Relaxed structures from a DFT study of the reaction AlMe3 → AlMe2* + Me* (dissociative adsorption) on bare InP(110)

They can include metastable forms and reference structures, such as a clean host or a free molecule. Learned potentials proposed many of the starting structures, and made any amorphous part.

A slab (AlC3H9In30P30), relaxed in r2SCAN+rVV10 with the first 24 atoms held:
73
Lattice="12.4857 0 0 0 11.7716 0 0 0 25" pbc="T T F"
P 2.082 1.655 6
P 6.243 1.657 6.001
P 10.404 1.655 6
P 2.081 7.543 6.002
P 6.243 7.545 6.001
P 10.405 7.543 6.002
In 0 0.414 6.651
In 4.163 0.413 6.651
In 8.323 0.413 6.651
In 0 6.3 6.651
In 4.162 6.301 6.651
In 8.323 6.301 6.651
In 2.083 2.927 8.23
In 6.243 2.928 8.231
In 10.403 2.927 8.23
In 2.08 8.813 8.234
In 6.243 8.815 8.232
In 10.406 8.813 8.234
P 0 4.403 8.308
P 4.162 4.407 8.311
P 8.323 4.407 8.311
P 0 10.293 8.313
P 4.161 10.292 8.313
P 8.325 10.292 8.313
In 4.164 0.024 10.385
In 8.324 0.006 10.398
In 12.484 0.025 10.385
P 2.082 1.517 10.388
P 6.249 1.511 10.391
P 10.399 1.511 10.391
In 4.172 5.892 10.39
In 8.323 5.883 10.398
In 12.475 5.888 10.387
P 2.08 7.377 10.383
P 6.248 7.392 10.393
P 10.4 7.39 10.393
P -0.001 4.385 12.457
P 4.163 4.386 12.459
P 8.323 4.385 12.474
In 6.233 8.828 12.536
In 10.416 8.827 12.536
In 2.081 8.866 12.473
P 4.167 10.322 12.454
P 8.324 10.294 12.486
P 12.48 10.322 12.453
In 2.081 2.892 12.574
In 6.24 2.893 12.574
In 10.407 2.893 12.573
In 4.257 6.249 14.126
In 12.393 6.247 14.123
In 8.325 6.286 14.114
In 8.323 0.41 14.168
In 0.001 0.325 14.284
In 4.16 0.324 14.285
P 2.081 7.429 14.632
P 6.242 1.644 14.807
P 10.404 1.645 14.807
P 2.08 1.659 14.78
P 6.266 7.559 14.789
P 10.385 7.557 14.789
H 0.158 9.926 15.276
H 4.016 9.919 15.281
C 0.454 10.103 16.32
C 3.708 10.105 16.319
H 0.775 11.139 16.496
H 3.381 11.141 16.483
Al 2.081 8.954 16.629
H 4.583 9.917 16.944
H 12.059 9.905 16.934
H 1.204 7.105 18.202
H 2.966 7.109 18.202
C 2.083 7.756 18.18
H 2.082 8.322 19.117

A slab (AlC3H9In30P30), relaxed in r2SCAN+rVV10 with the first 24 atoms held:
73
Lattice="12.4857 0 0 0 11.7716 0 0 0 25" pbc="T T F"
P 2.082 1.655 6
P 6.243 1.657 6.001
P 10.404 1.655 6
P 2.081 7.543 6.002
P 6.243 7.545 6.001
P 10.405 7.543 6.002
In 0 0.414 6.651
In 4.163 0.413 6.651
In 8.323 0.413 6.651
In 0 6.3 6.651
In 4.162 6.301 6.651
In 8.323 6.301 6.651
In 2.083 2.927 8.23
In 6.243 2.928 8.231
In 10.403 2.927 8.23
In 2.08 8.813 8.234
In 6.243 8.815 8.232
In 10.406 8.813 8.234
P 0 4.403 8.308
P 4.162 4.407 8.311
P 8.323 4.407 8.311
P 0 10.293 8.313
P 4.161 10.292 8.313
P 8.325 10.292 8.313
In 0.001 0.02 10.39
In 4.165 0.022 10.386
In 8.323 0.003 10.4
P 2.082 1.515 10.385
P 6.249 1.51 10.391
P 10.4 1.506 10.389
In 4.174 5.892 10.39
In 8.324 5.884 10.398
In 12.473 5.894 10.382
P 2.081 7.377 10.385
P 6.249 7.393 10.393
P 10.399 7.396 10.396
P 12.479 4.385 12.443
P 4.163 4.383 12.456
P 8.319 4.382 12.47
In 6.228 8.83 12.535
In 10.418 8.829 12.543
In 2.09 8.867 12.473
P 0.001 10.323 12.47
P 4.172 10.332 12.456
P 8.324 10.292 12.489
In 2.077 2.896 12.567
In 6.237 2.886 12.577
In 10.404 2.893 12.566
In 4.253 6.241 14.128
In 12.382 6.235 14.117
In 8.323 6.28 14.111
In 8.328 0.409 14.17
In 4.165 0.323 14.314
In 0.012 0.351 14.278
P 2.072 7.414 14.632
P 6.251 1.646 14.817
P 2.084 1.688 14.778
P 10.406 1.651 14.804
P 6.263 7.551 14.784
P 10.381 7.55 14.791
H 3.026 10.416 15.202
H 0.116 9.922 15.336
H 4.517 9.719 15.971
C 3.54 10.17 16.14
C 0.404 10.037 16.391
Al 2.043 8.903 16.645
H 0.7 11.073 16.613
H 3.564 11.016 16.83
H 11.999 9.806 16.978
H 3.151 7.149 18.175
C 2.225 7.732 18.203
H 1.397 7.021 18.279
H 2.238 8.306 19.135

A slab (AlC3H9In30P30), relaxed in r2SCAN+rVV10 with the first 24 atoms held:
73
Lattice="12.4857 0 0 0 11.7716 0 0 0 25" pbc="T T F"
P 2.082 1.655 6
P 6.243 1.657 6.001
P 10.404 1.655 6
P 2.081 7.543 6.002
P 6.243 7.545 6.001
P 10.405 7.543 6.002
In 0 0.414 6.651
In 4.163 0.413 6.651
In 8.323 0.413 6.651
In 0 6.3 6.651
In 4.162 6.301 6.651
In 8.323 6.301 6.651
In 2.083 2.927 8.23
In 6.243 2.928 8.231
In 10.403 2.927 8.23
In 2.08 8.813 8.234
In 6.243 8.815 8.232
In 10.406 8.813 8.234
P 0 4.403 8.308
P 4.162 4.407 8.311
P 8.323 4.407 8.311
P 0 10.293 8.313
P 4.161 10.292 8.313
P 8.325 10.292 8.313
In 4.168 0.022 10.382
In 8.322 0.004 10.392
In 12.477 0.015 10.389
P 2.078 1.505 10.39
P 6.25 1.511 10.386
P 10.396 1.509 10.389
In 4.169 5.894 10.398
In 8.324 5.891 10.396
In 12.479 5.889 10.391
P 2.081 7.385 10.389
P 6.246 7.393 10.388
P 10.404 7.393 10.393
In 2.09 2.923 12.547
In 6.237 2.929 12.541
In 10.393 2.922 12.548
P 4.16 4.404 12.453
P 8.317 4.411 12.484
P 12.48 4.384 12.455
In 2.109 8.882 12.476
P 4.197 10.311 12.464
P 8.318 10.287 12.468
P 12.477 10.295 12.47
In 6.245 8.784 12.56
In 10.396 8.807 12.555
In 0.002 0.417 14.132
In 4.173 0.423 14.136
In 8.332 0.41 14.126
In 12.424 6.245 14.144
In 8.291 6.306 14.155
In 4.181 6.13 14.298
P 2.047 7.531 14.642
P 2.086 1.651 14.785
P 6.255 1.661 14.779
P 10.407 1.658 14.785
P 6.214 7.547 14.787
P 10.381 7.543 14.786
H 4.41 4.078 15.72
H 0.662 4.349 15.853
C 4.073 4.868 16.402
C 0.773 5.034 16.708
Al 2.421 6.134 16.687
H 12.343 5.63 16.816
H 4.949 5.262 16.92
H 3.506 4.264 17.13
H 0.775 4.363 17.577
H 3.808 7.879 17.939
C 2.914 7.295 18.175
H 2.116 8.002 18.416
H 3.13 6.723 19.083

A slab (AlC3H9In30P30), relaxed in r2SCAN+rVV10 with the first 24 atoms held:
73
Lattice="12.4857 0 0 0 11.7716 0 0 0 25" pbc="T T F"
P 2.082 1.655 6
P 6.243 1.657 6.001
P 10.404 1.655 6
P 2.081 7.544 6.002
P 6.243 7.545 6.001
P 10.405 7.544 6.002
In 0 0.414 6.65
In 4.163 0.413 6.651
In 8.323 0.413 6.651
In 0 6.3 6.651
In 4.162 6.301 6.651
In 8.323 6.301 6.651
In 2.083 2.927 8.23
In 6.243 2.928 8.231
In 10.403 2.927 8.23
In 2.08 8.813 8.234
In 6.243 8.815 8.232
In 10.406 8.813 8.234
P 0 4.403 8.308
P 4.162 4.407 8.311
P 8.323 4.407 8.311
P 0 10.294 8.313
P 4.161 10.292 8.313
P 8.325 10.292 8.313
In -0.001 0 10.398
In 4.151 0.007 10.39
In 8.334 0.008 10.39
P 2.075 1.508 10.393
P 6.242 1.493 10.382
P 10.409 1.508 10.393
In 0 5.887 10.395
In 4.159 5.909 10.385
In 8.326 5.908 10.385
P 2.074 7.394 10.392
P 6.243 7.401 10.386
P 10.411 7.394 10.392
In 2.092 2.943 12.538
In 10.393 2.942 12.54
In 6.242 2.98 12.474
P 0 4.408 12.486
P 4.156 4.438 12.456
P 8.328 4.437 12.457
P 0 10.271 12.472
P 4.16 10.27 12.456
P 8.325 10.271 12.456
In 2.082 8.778 12.573
In 6.243 8.778 12.57
In 10.403 8.779 12.573
In 0 0.399 14.115
In 4.069 0.36 14.124
In 8.417 0.36 14.124
In 0 6.296 14.167
In 4.164 6.213 14.288
In 8.321 6.216 14.285
P 6.243 1.542 14.633
P 2.06 1.67 14.79
P 10.425 1.669 14.791
P 2.079 7.532 14.807
P 10.406 7.533 14.807
P 6.242 7.551 14.779
H 4.317 4.038 15.274
H 8.186 4.034 15.285
C 4.617 4.219 16.316
C 7.87 4.218 16.321
H 4.943 5.255 16.487
H 7.542 5.254 16.482
Al 6.243 3.068 16.628
H 3.738 4.028 16.934
H 8.741 4.033 16.952
H 5.35 1.226 18.2
H 7.112 1.21 18.197
C 6.237 1.867 18.178
H 6.244 2.431 19.117

A slab (AlC3H9In30P30), relaxed in r2SCAN+rVV10 with the first 24 atoms held:
73
Lattice="12.4857 0 0 0 11.7716 0 0 0 25" pbc="T T F"
P 2.082 1.655 6
P 6.243 1.657 6.001
P 10.404 1.655 6
P 2.081 7.543 6.002
P 6.243 7.545 6.001
P 10.405 7.543 6.002
In 0 0.414 6.651
In 4.163 0.413 6.651
In 8.323 0.413 6.651
In 0 6.3 6.651
In 4.162 6.301 6.651
In 8.323 6.301 6.651
In 2.083 2.927 8.23
In 6.243 2.928 8.231
In 10.403 2.927 8.23
In 2.08 8.813 8.234
In 6.243 8.815 8.232
In 10.406 8.813 8.234
P 0 4.403 8.308
P 4.162 4.407 8.311
P 8.323 4.407 8.311
P 0 10.293 8.313
P 4.161 10.292 8.313
P 8.325 10.292 8.313
In 0.006 5.916 10.339
In 0.001 0.037 10.378
P 2.114 1.487 10.369
P 6.242 1.532 10.42
P 10.369 1.485 10.367
In 4.169 5.885 10.429
In 8.308 5.899 10.4
P 2.086 7.396 10.392
P 6.237 7.399 10.389
P 10.401 7.39 10.391
In 4.185 11.76 10.405
In 8.296 11.759 10.406
P 0.016 4.2 12.245
In 2.208 2.898 12.518
In 10.331 2.885 12.519
P 8.323 4.467 12.521
In 2.042 8.829 12.53
In 10.444 8.866 12.497
P 4.154 10.268 12.5
P 8.303 10.258 12.489
P 0.005 10.359 12.462
In 6.197 3 12.571
P 4.155 4.533 12.567
In 6.212 8.745 12.586
In 0.022 6.006 13.867
In 4.168 0.415 14.139
In 8.311 0.412 14.115
In 12.483 0.44 14.196
In 8.259 6.327 14.252
P 10.574 7.408 14.645
P 1.925 7.414 14.663
P 2.101 1.687 14.769
P 6.245 1.662 14.773
P 10.373 1.687 14.77
In 4.207 5.945 14.77
P 6.211 7.594 14.85
H 11.578 10.466 15.734
H 0.906 10.535 15.818
Al 0.068 8.156 16.132
C 12.476 10.13 16.267
H 4.748 3.917 16.517
C 4.002 4.712 16.539
H 3.008 4.27 16.564
H 12.412 10.52 17.286
H 4.153 5.333 17.423
H 12.423 5.926 17.431
C 0 6.986 17.695
H 0.899 7.108 18.308
H 11.622 7.214 18.325

A slab (AlC3H9In30P30), relaxed in r2SCAN+rVV10 with the first 24 atoms held:
73
Lattice="12.4857 0 0 0 11.7716 0 0 0 25" pbc="T T F"
P 2.082 1.655 6
P 6.243 1.657 6.001
P 10.404 1.655 6
P 2.081 7.543 6.002
P 6.243 7.545 6.001
P 10.405 7.543 6.002
In 0 0.414 6.651
In 4.163 0.413 6.651
In 8.323 0.413 6.651
In 0 6.3 6.651
In 4.162 6.301 6.651
In 8.323 6.301 6.651
In 2.083 2.927 8.23
In 6.243 2.928 8.231
In 10.403 2.927 8.23
In 2.08 8.813 8.234
In 6.243 8.815 8.232
In 10.406 8.813 8.234
P 0 4.403 8.308
P 4.162 4.407 8.311
P 8.323 4.407 8.311
P 0 10.293 8.313
P 4.161 10.292 8.313
P 8.325 10.292 8.313
P 2.085 7.344 10.347
In 0 0.026 10.384
In 4.166 0.025 10.385
In 8.321 0.008 10.393
P 2.082 1.523 10.402
P 6.248 1.515 10.39
P 10.399 1.514 10.392
In 4.187 5.866 10.426
In 8.317 5.885 10.399
In 12.469 5.877 10.393
P 6.243 7.387 10.38
P 10.4 7.386 10.392
In 2.104 8.831 12.4
P 0 10.283 12.448
In 6.207 2.938 12.546
P 0.012 4.392 12.48
P 8.314 4.406 12.486
P 4.173 4.465 12.528
In 10.385 8.831 12.527
P 4.177 10.295 12.457
P 8.288 10.274 12.456
In 2.139 2.941 12.571
In 10.395 2.928 12.551
In 6.214 8.745 12.564
In 8.315 0.395 14.111
In 12.474 0.399 14.123
In 8.281 6.307 14.144
In 12.346 6.291 14.108
In 4.173 0.395 14.154
P 2.118 7.354 14.526
In 4.341 5.877 14.686
P 2.074 1.623 14.778
P 6.251 1.648 14.775
P 10.395 1.638 14.771
P 6.246 7.563 14.8
P 10.352 7.578 14.788
H 4.526 9.839 15.812
H 11.962 9.868 15.796
Al 2 9.225 15.896
H 3.113 4.126 16.396
C 4.048 4.68 16.47
C 0.303 9.977 16.504
C 3.696 9.973 16.514
H 4.871 3.973 16.573
H 0.405 11.025 16.806
H 3.609 11.026 16.802
H 4.022 5.336 17.342
H 4.016 9.438 17.418
H 12.456 9.435 17.399

A slab (AlC3H9In30P30), relaxed in r2SCAN+rVV10 with the first 24 atoms held:
73
Lattice="12.4857 0 0 0 11.7716 0 0 0 25" pbc="T T F"
P 2.082 1.655 6
P 6.243 1.657 6.001
P 10.404 1.655 6
P 2.081 7.543 6.002
P 6.243 7.545 6.001
P 10.405 7.543 6.002
In 0 0.414 6.651
In 4.163 0.413 6.651
In 8.323 0.413 6.651
In 0 6.3 6.651
In 4.162 6.301 6.651
In 8.323 6.301 6.651
In 2.083 2.927 8.23
In 6.243 2.928 8.231
In 10.403 2.927 8.23
In 2.08 8.813 8.234
In 6.243 8.815 8.232
In 10.406 8.813 8.234
P 0 4.403 8.308
P 4.162 4.407 8.311
P 8.323 4.407 8.311
P 0 10.293 8.313
P 4.161 10.292 8.313
P 8.325 10.292 8.313
P 2.085 7.344 10.347
In 4.166 0.025 10.384
In 8.319 0.008 10.393
In 12.484 0.027 10.384
P 2.081 1.523 10.402
P 6.247 1.516 10.391
P 10.398 1.514 10.391
In 4.187 5.865 10.427
In 8.317 5.885 10.399
In 12.469 5.877 10.392
P 6.243 7.386 10.38
P 10.4 7.385 10.391
In 2.103 8.833 12.399
P 12.484 10.284 12.447
In 6.206 2.939 12.547
P 0.011 4.392 12.48
P 8.313 4.406 12.486
P 4.172 4.467 12.531
In 10.383 8.831 12.526
P 4.177 10.295 12.456
P 8.288 10.274 12.456
In 2.139 2.941 12.57
In 10.395 2.929 12.551
In 6.213 8.745 12.564
In 8.316 0.394 14.111
In 12.473 0.4 14.122
In 8.28 6.308 14.143
In 12.345 6.29 14.108
In 4.173 0.393 14.153
P 2.114 7.358 14.525
In 4.336 5.881 14.69
P 2.075 1.623 14.778
P 6.25 1.646 14.776
P 10.395 1.639 14.771
P 6.245 7.563 14.802
P 10.351 7.578 14.787
H 4.522 9.835 15.814
H 11.959 9.872 15.801
Al 1.997 9.228 15.899
H 3.06 4.182 16.417
C 4.019 4.695 16.479
C 0.302 9.98 16.509
C 3.695 9.964 16.521
H 4.813 3.954 16.572
H 0.405 11.028 16.811
H 3.61 11.016 16.816
H 4.032 5.352 17.35
H 4.019 9.421 17.418
H 12.455 9.44 17.405

A slab (AlC3H9In30P30), relaxed in r2SCAN+rVV10 with the first 24 atoms held:
73
Lattice="12.4857 0 0 0 11.7716 0 0 0 25" pbc="T T F"
P 2.082 1.655 6
P 6.243 1.657 6.001
P 10.404 1.655 6
P 2.081 7.544 6.002
P 6.243 7.545 6.001
P 10.405 7.544 6.002
In 0 0.414 6.65
In 4.163 0.413 6.651
In 8.323 0.413 6.651
In 0 6.3 6.651
In 4.162 6.301 6.651
In 8.323 6.301 6.651
In 2.083 2.927 8.23
In 6.243 2.928 8.231
In 10.403 2.927 8.23
In 2.08 8.813 8.234
In 6.243 8.815 8.232
In 10.406 8.813 8.234
P 0 4.403 8.308
P 4.162 4.407 8.311
P 8.323 4.407 8.311
P 0 10.294 8.313
P 4.161 10.292 8.313
P 8.325 10.292 8.313
P 2.086 7.344 10.347
In 0 0.027 10.385
In 4.165 0.025 10.385
In 8.321 0.009 10.392
P 2.081 1.523 10.402
P 6.248 1.515 10.39
P 10.399 1.514 10.392
In 4.188 5.866 10.426
In 8.318 5.885 10.399
In 12.468 5.878 10.392
P 6.244 7.387 10.379
P 10.4 7.386 10.392
In 2.105 8.831 12.401
P 0 10.283 12.449
In 6.209 2.938 12.546
P 0.011 4.394 12.48
P 8.315 4.407 12.486
P 4.174 4.466 12.529
In 10.385 8.831 12.527
P 4.177 10.295 12.458
P 8.289 10.274 12.455
In 2.139 2.943 12.569
In 10.396 2.929 12.551
In 6.214 8.746 12.563
In 8.317 0.394 14.111
In 12.475 0.4 14.123
In 8.281 6.308 14.144
In 12.346 6.291 14.109
In 4.174 0.397 14.153
P 2.118 7.353 14.527
In 4.342 5.876 14.688
P 2.075 1.626 14.776
P 6.252 1.648 14.775
P 10.396 1.639 14.771
P 6.246 7.563 14.8
P 10.352 7.578 14.789
H 4.533 9.823 15.82
H 11.956 9.856 15.807
Al 2.001 9.227 15.893
H 3.096 4.15 16.413
C 4.043 4.687 16.477
C 0.306 9.985 16.5
C 3.697 9.977 16.51
H 4.853 3.964 16.572
H 0.407 11.041 16.776
H 3.611 11.038 16.77
H 4.038 5.345 17.346
H 4.004 9.467 17.432
H 12.476 9.466 17.414
